Ti6Pb2O (P-3m1) by r2SCAN meta-GGA -> O 2p orbital occupancy per atom 4.9, oxygen 2p band centre (filled states only, Fermi level at zero) -7.55 eV
monoclinic AlBaSbSe4 (P21/m, no. 11) by r2SCAN+rVV10 -> Ba 5p orbital occupancy per atom 6.0, occupied Ba 5p band centre relative to the VBM -12.79 eV, Al 3p orbital occupancy per atom 1.8, Sb 5s orbital occupancy per atom 1.9, occupied Sb 5s band centre relative to the VBM -8.21 eV, Sb 5p orbital occupancy per atom 2.4
rhombohedral Ni9ZrY2 (R-3m, no. 166) by r2SCAN meta-GGA -> Y 4d orbital occupancy per atom 2.4, yttrium 4d band centre (filled states only, Fermi level at zero) -2.63 eV, Zr 4d orbital occupancy per atom 3.0, zirconium 4d band centre (filled states only, Fermi level at zero) -2.62 eV, Ni 3d orbital occupancy per atom 8.8, nickel 3d band centre (filled states only, Fermi level at zero) -2.05 eV
monoclinic Cs3HClF (P21/m, no. 11) by r2SCAN+rVV10 -> Cs 5p orbital occupancy per atom 5.9, occupied Cs 5p band centre relative to the VBM -8.05 eV, H 1s orbital occupancy per atom 1.6, occupied H 1s band centre relative to the VBM -0.08 eV, Cl 3p orbital occupancy per atom 5.8, occupied Cl 3p band centre relative to the VBM -2.60 eV
orthorhombic Mg3Cs4F10 (Cmce, no. 64) by r2SCAN meta-GGA -> Cs 5p orbital occupancy per atom 5.9, occupied Cs 5p band centre relative to the VBM -4.65 eV, F 2p orbital occupancy per atom 5.8, occupied F 2p band centre relative to the VBM -1.12 eV
triclinic C30H38N6O4 (P-1, no. 2) by r2SCAN+rVV10 -> C 2p orbital occupancy per atom 2.8, occupied C 2p band centre relative to the VBM -5.43 eV, H 1s orbital occupancy per atom 0.7, occupied H 1s band centre relative to the VBM -5.90 eV, O 2p orbital occupancy per atom 4.6, occupied O 2p band centre relative to the VBM -4.39 eV
tetragonal VTaZrO6 (P42nm, no. 102) by r2SCAN+U -> O 2p orbital occupancy per atom 4.9, occupied O 2p band centre relative to the VBM -3.91 eV
CaSnO3 (Pnma) by r2SCAN meta-GGA -> Sn 5s orbital occupancy per atom 0.7, occupied Sn 5s band centre relative to the VBM -6.23 eV, Sn 5p orbital occupancy per atom 0.9, occupied Sn 5p band centre relative to the VBM -3.33 eV, O 2p orbital occupancy per atom 5.2, occupied O 2p band centre relative to the VBM -1.48 eV
trigonal NaTb(SO4)2·H2O (P3121, no. 152) by r2SCAN meta-GGA -> O 2p orbital occupancy per atom 4.9, occupied O 2p band centre relative to the VBM -2.75 eV
C4H7Cl3O (P21/c) by r2SCAN+rVV10 -> C 2p orbital occupancy per atom 2.7, occupied C 2p band centre relative to the VBM -5.09 eV, H 1s orbital occupancy per atom 0.6, occupied H 1s band centre relative to the VBM -4.80 eV, O 2p orbital occupancy per atom 4.6, occupied O 2p band centre relative to the VBM -3.13 eV
orthorhombic CrCuK2S4 (Fddd, no. 70) by r2SCAN+rVV10 -> K 3p orbital occupancy per atom 6.0, potassium 3p band centre (filled states only, Fermi level at zero) -13.80 eV, Cu 3d orbital occupancy per atom 9.6, copper 3d band centre (filled states only, Fermi level at zero) -2.76 eV, Cr 3d orbital occupancy per atom 5.0, chromium 3d band centre (filled states only, Fermi level at zero) -3.12 eV
hexagonal Zn5Na (P6/mmm, no. 191) by r2SCAN meta-GGA -> Zn 3d orbital occupancy per atom 10, zinc 3d band centre (filled states only, Fermi level at zero) -7.80 eV
monoclinic C5H4ClIN4O (P21/c, no. 14) by r2SCAN+rVV10 -> C 2p orbital occupancy per atom 2.3, occupied C 2p band centre relative to the VBM -5.89 eV, H 1s orbital occupancy per atom 0.5, occupied H 1s band centre relative to the VBM -7.40 eV, O 2p orbital occupancy per atom 5.0, occupied O 2p band centre relative to the VBM -4.15 eV
orthorhombic Ga3AuV12 (Pmmm, no. 47) by r2SCAN meta-GGA -> Ga 4p orbital occupancy per atom 2.8, gallium 4p band centre (filled states only, Fermi level at zero) -2.89 eV
hexagonal AuEuP (P63/mmc, no. 194) by r2SCAN meta-GGA -> Eu 5d orbital occupancy per atom 1.6, Eu 4f orbital occupancy per atom 6.9, europium 4f band centre (filled states only, Fermi level at zero) -0.33 eV, Au 5d orbital occupancy per atom 9.5, gold 5d band centre (filled states only, Fermi level at zero) -5.66 eV, P 3p orbital occupancy per atom 3.9
monoclinic NpLa2Cs3Te6 (C2/m, no. 12) by r2SCAN+rVV10 -> Cs 5p orbital occupancy per atom 6.0, occupied Cs 5p band centre relative to the VBM -8.91 eV, La 5d orbital occupancy per atom 1.8, La 4f orbital occupancy per atom 0.2, occupied La 4f band centre relative to the VBM -1.32 eV, Np 6d orbital occupancy per atom 1.9